First-principles data

GeSb₄Se₇ (space group #164) by r2SCAN => high-frequency dielectric constant ε∞ (r2SCAN) 23.45
Fe₂CoAl₄ (space group #139), neutral Co vacancy by r2SCAN => net magnetic moment of the vacancy supercell relative to the pristine supercell 1.72 μ_B